Calculated properties

Task: estimate the HSE06 result for interstitial Mo in monoclinic HfO2 (space group P21/c) (charge +2, spin 1, about Ci symmetry, nucleus: Hf with 7 O at 2.05 to 2.30 Å and 1 Mo at 2.56 Å, 2.56 Å from the atom with the most spin, mean of 2 alike) (remark: hardly checked against measurements for such a metal; the ground state is unsure; the isotropic part lacks core polarization).
Answer: ¹⁷⁷Hf Fermi contact hyperfine interaction -3.18 MHz and axial hyperfine constant b of hafnium-177 with A∥ = a + 2b -0.16 MHz